With DFT-r2SCAN, we obtain for orthorhombic YCu₁₀Zn₂ (Fmmm) a ratio of absorption cross-section to particle volume for a small sphere suspended in water at wavelengths of 400 to 700 nm of 20 μm²/μm³ and a ratio of absorption cross-section to particle volume for a small sphere suspended in water at wavelengths of 700 to 1350 nm of 2.4 μm²/μm³.
Calculations on Ta5Nb4In2 (C2/m) with DFT-r2SCAN yield a ratio of absorption cross-section to particle volume for a small sphere suspended in water at wavelengths of 400 to 700 nm of 14 μm²/μm³ and a ratio of absorption cross-section to particle volume for a small sphere suspended in water at wavelengths of 700 to 1350 nm of 4.6 μm²/μm³.
With DFT-r2SCAN, we obtain for tetragonal CaPt₄Ge₂ (P4₂/mnm) a ratio of absorption cross-section to particle volume for a small sphere suspended in water at wavelengths of 400 to 700 nm of 17 μm²/μm³ and a ratio of absorption cross-section to particle volume for a small sphere suspended in water at wavelengths of 700 to 1350 nm of 5.2 μm²/μm³.
Calculations on tetragonal Sc₅MgCo₄ (P4/mmm) with DFT-r2SCAN yield a ratio of absorption cross-section to particle volume for a small sphere suspended in water at wavelengths of 400 to 700 nm of 14 μm²/μm³ and a ratio of absorption cross-section to particle volume for a small sphere suspended in water at wavelengths of 700 to 1350 nm of 7.0 μm²/μm³.
With DFT-r2SCAN, we obtain for orthorhombic Ca₃Ag₂Zn (Cmmm) a ratio of absorption cross-section to particle volume for a small sphere suspended in water at wavelengths of 400 to 700 nm of 42 μm²/μm³ and a ratio of absorption cross-section to particle volume for a small sphere suspended in water at wavelengths of 700 to 1350 nm of 6.0 μm²/μm³.
With DFT-r2SCAN, we obtain for orthorhombic CaMg₇Ni₅ (Imm2) a ratio of absorption cross-section to particle volume for a small sphere suspended in water at wavelengths of 400 to 700 nm of 16 μm²/μm³ and a ratio of absorption cross-section to particle volume for a small sphere suspended in water at wavelengths of 700 to 1350 nm of 5.3 μm²/μm³.
Calculations on tetragonal La₂Rh₄CuSn₃ (P4̄m2) with DFT-r2SCAN yield a ratio of absorption cross-section to particle volume for a small sphere suspended in water at wavelengths of 400 to 700 nm of 19 μm²/μm³ and a ratio of absorption cross-section to particle volume for a small sphere suspended in water at wavelengths of 700 to 1350 nm of 6.1 μm²/μm³.
Calculations on monoclinic TaSe₃ (P2₁/m) with r²SCAN+rVV10 yield a ratio of absorption cross-section to particle volume for a small sphere suspended in water at wavelengths of 400 to 700 nm of 12 μm²/μm³ and a ratio of absorption cross-section to particle volume for a small sphere suspended in water at wavelengths of 700 to 1350 nm of 5.4 μm²/μm³.
Calculations on tetragonal Pd₈Sn₂As (P4/mmm) with DFT-r2SCAN yield a ratio of absorption cross-section to particle volume for a small sphere suspended in water at wavelengths of 400 to 700 nm of 16 μm²/μm³ and a ratio of absorption cross-section to particle volume for a small sphere suspended in water at wavelengths of 700 to 1350 nm of 3.4 μm²/μm³.
With DFT-r2SCAN, we obtain for tetragonal Sr₂RuRh₃Si₄ (P4̄m2) a ratio of absorption cross-section to particle volume for a small sphere suspended in water at wavelengths of 400 to 700 nm of 17 μm²/μm³ and a ratio of absorption cross-section to particle volume for a small sphere suspended in water at wavelengths of 700 to 1350 nm of 8.3 μm²/μm³.
With DFT-r2SCAN, we obtain for orthorhombic MgPt₂Ge (Cmcm) a ratio of absorption cross-section to particle volume for a small sphere suspended in water at wavelengths of 400 to 700 nm of 18 μm²/μm³ and a ratio of absorption cross-section to particle volume for a small sphere suspended in water at wavelengths of 700 to 1350 nm of 5.4 μm²/μm³.
With DFT-r2SCAN, we obtain for tetragonal Ba₂Ag₂In (P4/mbm) a ratio of absorption cross-section to particle volume for a small sphere suspended in water at wavelengths of 400 to 700 nm of 29 μm²/μm³ and a ratio of absorption cross-section to particle volume for a small sphere suspended in water at wavelengths of 700 to 1350 nm of 8.7 μm²/μm³.
With DFT-r2SCAN, we obtain for Pd2Pt2SeS3 (P-4m2) a ratio of absorption cross-section to particle volume for a small sphere suspended in water at wavelengths of 400 to 700 nm of 9.2 μm²/μm³ and a ratio of absorption cross-section to particle volume for a small sphere suspended in water at wavelengths of 700 to 1350 nm of 1.2 μm²/μm³.
Calculations on Y4Bi2TeSe (P2/m) with r²SCAN+rVV10 yield a ratio of absorption cross-section to particle volume for a small sphere suspended in water at wavelengths of 400 to 700 nm of 12 μm²/μm³ and a ratio of absorption cross-section to particle volume for a small sphere suspended in water at wavelengths of 700 to 1350 nm of 14 μm²/μm³.
With DFT-r2SCAN, we obtain for TiNb5Mn6 (Immm) a ratio of absorption cross-section to particle volume for a small sphere suspended in water at wavelengths of 400 to 700 nm of 6.8 μm²/μm³ and a ratio of absorption cross-section to particle volume for a small sphere suspended in water at wavelengths of 700 to 1350 nm of 2.3 μm²/μm³.
Calculations on cubic TiTaMo₂ (Fm3̄m) with DFT-r2SCAN yield a ratio of absorption cross-section to particle volume for a small sphere suspended in water at wavelengths of 400 to 700 nm of 13 μm²/μm³ and a ratio of absorption cross-section to particle volume for a small sphere suspended in water at wavelengths of 700 to 1350 nm of 4.2 μm²/μm³.
Calculations on Ni2GeP (Pnma) with DFT-r2SCAN yield a ratio of absorption cross-section to particle volume for a small sphere suspended in water at wavelengths of 400 to 700 nm of 16 μm²/μm³ and a ratio of absorption cross-section to particle volume for a small sphere suspended in water at wavelengths of 700 to 1350 nm of 4.1 μm²/μm³.
Calculations on tetragonal Y₃Ni₄B₄N₃ (I4/mmm) with DFT-r2SCAN yield a ratio of absorption cross-section to particle volume for a small sphere suspended in water at wavelengths of 400 to 700 nm of 20 μm²/μm³ and a ratio of absorption cross-section to particle volume for a small sphere suspended in water at wavelengths of 700 to 1350 nm of 11 μm²/μm³.
Calculations on La2IrPdC (P4/mmm) with DFT-r2SCAN yield a ratio of absorption cross-section to particle volume for a small sphere suspended in water at wavelengths of 400 to 700 nm of 20 μm²/μm³ and a ratio of absorption cross-section to particle volume for a small sphere suspended in water at wavelengths of 700 to 1350 nm of 5.5 μm²/μm³.
Calculations on cubic Gd₃ScO (Pm3̄m) with DFT-r2SCAN yield a ratio of absorption cross-section to particle volume for a small sphere suspended in water at wavelengths of 400 to 700 nm of 23 μm²/μm³ and a ratio of absorption cross-section to particle volume for a small sphere suspended in water at wavelengths of 700 to 1350 nm of 6.2 μm²/μm³.
Calculations on TaMo3Ga2C2 (P3m1) with DFT-r2SCAN yield a ratio of absorption cross-section to particle volume for a small sphere suspended in water at wavelengths of 400 to 700 nm of 13 μm²/μm³ and a ratio of absorption cross-section to particle volume for a small sphere suspended in water at wavelengths of 700 to 1350 nm of 4.7 μm²/μm³.
With r²SCAN+rVV10, we obtain for monoclinic Ba₂CuP₂ (C2/m) a ratio of absorption cross-section to particle volume for a small sphere suspended in water at wavelengths of 400 to 700 nm of 11 μm²/μm³ and a ratio of absorption cross-section to particle volume for a small sphere suspended in water at wavelengths of 700 to 1350 nm of 2.3 μm²/μm³.
Calculations on CaMgPd2 (P4/mmm) with DFT-r2SCAN yield a ratio of absorption cross-section to particle volume for a small sphere suspended in water at wavelengths of 400 to 700 nm of 36 μm²/μm³ and a ratio of absorption cross-section to particle volume for a small sphere suspended in water at wavelengths of 700 to 1350 nm of 4.6 μm²/μm³.
Calculations on tetragonal CaNiGe₃ (I4mm) with DFT-r2SCAN yield a ratio of absorption cross-section to particle volume for a small sphere suspended in water at wavelengths of 400 to 700 nm of 12 μm²/μm³ and a ratio of absorption cross-section to particle volume for a small sphere suspended in water at wavelengths of 700 to 1350 nm of 5.1 μm²/μm³.